Calculated properties

Task: estimate the r2SCAN result for Al3 Pt2 Sr1 in #191.
Answer: density 8.22 g/cm³, energy above competing phases 128 meV/atom, cohesive energy 4.87 eV/atom and states at Fermi level 0.59 per eV per atom

In experiments on CaMn2O4 (Pbcm), the density is 4.63 g/cm³ (marokite, calculated from X-ray cell).
Q: What does r²SCAN+U+rVV10 give for CaMn2O4 marokite?
A: The density is 4.70 g/cm³ and the energy above competing phases is -52 meV/atom.

Task: estimate the r2SCAN result for MnPd(CN)2 in R-3m.
Answer: density 4.72 g/cm³, energy above competing phases 339 meV/atom, cohesive energy 5.24 eV/atom and states at Fermi level 0.17 per eV per atom

Task: estimate the r2SCAN result for As1 Ba3 Te1 in #70.
Answer: density 4.13 g/cm³, energy above competing phases 32 meV/atom, cohesive energy 3.74 eV/atom and states at Fermi level 0.10 per eV per atom

Q: What does r2SCAN give for Bi6 Mn6 Pd1 in #189?
A: The density is 9.21 g/cm³, the energy above competing phases is 74 meV/atom, the cohesive energy is 2.90 eV/atom and the states at Fermi level is 0.40 per eV per atom.

Q: What does r2SCAN give for Ge1 Ni1 Zr1 in #186?
A: The density is 7.76 g/cm³, the energy above competing phases is 31 meV/atom, the cohesive energy is 5.57 eV/atom and the states at Fermi level is 0.20 per eV per atom.

As measured, ZnAl2Te4 (phase not stated) has a density of 4.95 g/cm³ (structure assignment uncertain).
Q: What does r2SCAN give for ZnAl2Te4 in C2221?
A: The density is 4.64 g/cm³, the energy above competing phases is 54 meV/atom and the cohesive energy is 3.06 eV/atom.

Task: estimate the r2SCAN result for Mo1 Os1 Re1 in #40.
Answer: density 17.68 g/cm³, energy above competing phases 163 meV/atom, cohesive energy 7.00 eV/atom and states at Fermi level 0.98 per eV per atom

Q: What does r2SCAN give for Zr5Al3B in P63/mcm?
A: The density is 5.34 g/cm³, the energy above competing phases is 59 meV/atom, the cohesive energy is 5.56 eV/atom and the states at Fermi level is 0.70 per eV per atom.

Q: What does r2SCAN give for Cu1 Ge4 Mn2 Nd2 in #21?
A: The density is 6.87 g/cm³ and the states at Fermi level is 0.378 per eV per atom.

Q: What does r2SCAN give for K5 Mo3 O31 Re8 in #38?
A: The density is 7.08 g/cm³, the energy above competing phases is 48 meV/atom, the cohesive energy is 5.54 eV/atom and the states at Fermi level is 0.22 per eV per atom.

Q: What does r²SCAN+rVV10 give for LiRuWO6 in Pbcn?
A: The density is 6.75 g/cm³, the energy above competing phases is 36 meV/atom and the cohesive energy is 5.61 eV/atom.

Task: estimate the r2SCAN result for Os1 P1 Tc1 V1 in #82.
Answer: density 11.70 g/cm³, cohesive energy 6.04 eV/atom and states at Fermi level 0.741 per eV per atom

Task: estimate the r2SCAN result for La1 Mg1 Sb1 in #129.
Answer: density 5.56 g/cm³, energy above competing phases 213 meV/atom and states at Fermi level 0.30 per eV per atom

When USiSe (tetragonal, P4/nmm) is measured, the density is 8.98 g/cm³ (X-ray density).
Q: What does r2SCAN give for USiSe in I4/mmm?
A: The density is 8.79 g/cm³, the energy above competing phases is 79 meV/atom, the cohesive energy is 5.22 eV/atom and the states at Fermi level is 0.71 per eV per atom.

Measurements on Ag1 Se2 Sn1 (cubic, Fm-3m) find a density of 6.97 g/cm³.
Q: What does r2SCAN give for Ag1 Se2 Sn1 in #166?
A: The density is 6.92 g/cm³, the cohesive energy is 3.13 eV/atom and the states at Fermi level is 0.24 per eV per atom.